Compound & Symmetry & System & Method & Remark & Result \\
\hline
hexagonal GeSb4Te7 & P-3m1, no. 164 & neutral interstitial Cu, 36-atom cell, μi = μi(pure element) & rev-vdW-DF2 & doubtful & formation energy 1.06 eV \\
Ge2SbAlSe5 & P3m1, no. 156 & ultrathin sheet, 1-layer-thick film & r2SCAN meta-GGA & - & computed band gap 0.80 eV \\